Crystal & Space group & Theory & Remark & Energy of mixing from Sr and Li in the Im-3m structure [meV/atom] \\
\hline
Li$_3$Sr & No. 225 & LDA (VWN) & doubtful: it includes the strain energy of another functional's geometry & 86.85 \\